Calculated properties

1. LiMgAu (P3m1): DFT (r2SCAN) energy of formation -0.52 eV/atom
2. Eu1 Sn2 Zn2 (P4/nmm): r²SCAN+rVV10 energy of formation -0.42 eV/atom
3. Co4 Ge1 Mn3 (R3̄m): DFT (r2SCAN) energy of formation -0.20 eV/atom
4. Li1 O4 Ti2 (C2/m): DFT (r2SCAN) energy of formation -3.06 eV/atom
5. Ni6PtSb (Fm-3m): DFT (r2SCAN) energy of formation -0.07 eV/atom
6. Co2 Gd1 Ge2 (I4/mmm): DFT (r2SCAN) energy of formation -0.52 eV/atom
7. NiAs-type FeSb: DFT (r2SCAN) energy of formation 0.09 eV/atom; vs observed: formation enthalpy = -10 kJ/mol, or -0.052 eV/atom
8. La1 Pd1 Sn1 (P6̄2m): DFT (r2SCAN) energy of formation -0.98 eV/atom
9. 2H-LiNbS₂: r²SCANh energy of formation -1.54 eV/atom
10. Ba2Sn3O8 (C2/m): DFT (r2SCAN) energy of formation -2.28 eV/atom
11. K2Ba2Pt (P-3m1): r²SCAN+rVV10 energy of formation -0.40 eV/atom
12. NaNb2Te4 (P3m1): r²SCAN+rVV10 energy of formation -0.64 eV/atom